uncovered (100) face of copper, surface Cu atom (bonded to 8 Cu, and to Zr of the adsorbate; 0.3 Å below the adsorbate-free surface's top heavy atom) beside intact adsorbed ZrCl4, at a coverage of 0.99/nm² by r2SCAN ΔSCF on r2SCAN+rVV10 geometries (remark: its lab check passed, but had no case like this) -> EB(Cu 2p3/2) (EF = 0, calibrated to one experimental line) 933.27 eV, Cu 2p3/2 BE shift from the substrate signal 0.46 eV, initial-state contribution to the Cu 2p3/2 core-level shift relative to the substrate peak 0.71 eV, core-hole screening contribution to the Cu 2p3/2 BE shift relative to the substrate signal -0.25 eV